tetragonal Ta₉Fe₁₁Sb₁₀ (P4̄m2) by r²SCAN => E_f -0.1 eV per atom
hexagonal Ca₂Rh₃In (P6₃/mmc), (101̄0) face by r²SCAN => specific surface energy 1.3 J/m²
monoclinic Cu₅Ga₃Al₂Se₉S (C2), (211) face by r²SCAN => specific surface energy 0.5 J/m²
monoclinic Ta₃W₄GeSi₁₃ (C2) by r2SCAN+rVV10 => cell volume per atom 14 A^3/atom